DFT results

With r2SCAN+D3(BJ), we obtain for HfTiSn2C4 (P3m1) an effective mass of electrons of 0.54 mₑ.
With r²SCAN, we obtain for Cd₄HgS₄Se (R3m, rhombohedral) an effective mass of electrons of 0.10 mₑ.
Calculations on GeO₆SiSn (P312, trigonal) with WC yield an effective mass of electrons of 0.26 mₑ.
With OFR2, we obtain for Be₃CdTe₄ (Cm, monoclinic) an effective mass of electrons of 0.46 mₑ.
Calculations on GaInSSe (C2/m, monoclinic) with r2SCAN+rVV10 yield an effective mass of electrons of 0.28 mₑ.
Calculations on Na2YbCl4 (I4/mmm) with HSE yield an effective mass of electrons of 0.47 mₑ.
Calculations on BiBr₆CsPb (P312, trigonal) with r²SCAN yield an effective mass of electrons of 0.72 mₑ.
With r²SCAN, we obtain for K2ThCl4IBr (Cm) (remark: doubtful) an effective mass of electrons of 8.71 mₑ.